GaAl2PSb2 (space group Cm), (010) surface, 10.5 Å film; LDA; E_vac − E_CBM 4.34 eV
MgTiAuAg(110) (space group F-43m), thickness t = 6.8 Å; r2SCAN+rVV10; E_surf 1.54 J/m²
Pb2Bi2S3Po2 (space group P-3m1), Sb_{Po} defect, substituted fraction x = 1/8; r2SCAN+rVV10; lattice parameter along the a axis 4.260 angstrom; lattice parameter c 16.96 angstrom; average of the 3 shortest interatomic distances from the doping site 2.973 angstrom; atomic volume change ΔΩ/Ω0 -0.977 %
BaTi2HfO6 (space group Pmn21), Y_{Ba} defect, substituted fraction x = 1/4; r2SCAN; total spin magnetic moment of the cell 9 μB; max. atomic spin moment ms 0.813 μB